DFT results

At the HSE06 level, the N-S pair (N_O–S_O) in quartz (SiO₂) (P3₂21, No. 154) (charge 0, spin 1/2, about C1 symmetry, nucleus: Si with 3 O at 1.61 to 1.62 Å and 1 N at 1.69 Å, 1.69 Å from the atom with the most spin) (remark: the isotropic part lacks core polarization) shows a smallest-magnitude principal value of the ²⁹Si hyperfine tensor of 33.9 MHz, a ²⁹Si hyperfine parameter A_2 (principal values ordered by magnitude) of 35.7 MHz and a ²⁹Si principal hyperfine coupling constant of largest magnitude of 37.0 MHz.
According to HSE06, the La-H pair (La_Hf–Hᵢ) in zircon-type HfSiO₄ (charge -1, spin 1/2, about C1 symmetry, nucleus: Si with 4 O at 1.62 to 1.64 Å, 1.87 Å from the atom with the most spin) (remark: this charge is never the stable one; the isotropic part lacks core polarization) has a smallest-magnitude principal value of the ²⁹Si hyperfine tensor of 26.6 MHz, a ²⁹Si hyperfine parameter A_2 (principal values ordered by magnitude) of 30.9 MHz and a ²⁹Si principal hyperfine coupling constant of largest magnitude of 31.2 MHz.
At the HSE06 level, Be on Si's site in 4H-SiC (P63mc) (4H polytype, charge 0, spin 1, on the hexagonal site of Si, about Cs symmetry, nucleus: Si with 4 C at 1.87 to 1.89 Å, 1.87 Å from the atom with the most spin, mean of 2 alike) (remark: the isotropic part lacks core polarization) shows a smallest-magnitude principal value of the ²⁹Si hyperfine tensor of 11.3 MHz, a ²⁹Si hyperfine parameter A_2 (principal values ordered by magnitude) of 11.5 MHz and a ²⁹Si principal hyperfine coupling constant of largest magnitude of 12.1 MHz.